Crystal	Symmetry	Method	Calculated volume deformation potential of the minimum direct band gap [eV]	K [GPa]
CuGa₅Te₈	#5	r2SCAN+rVV10	-0.69	37.9